Computed values

| Formula | Case | Theory | Remark | Electronic energy of the fourth transition state relative to the separated reactants (Ge-O forms and O-O breaks) [kJ/mol] |
|---|---|---|---|---|
| the aqueous oxidation of the Ge-Si bond of Ge(SiH3)2(OH)-SiH3 (a cluster model of SiGe) by H2O2 | 3 further explicit waters, etchant at 1 mol/L, multistep oxidation | ωB97M-V/SMD//B3LYP-D4 | this method missed its lab check | 19.1 |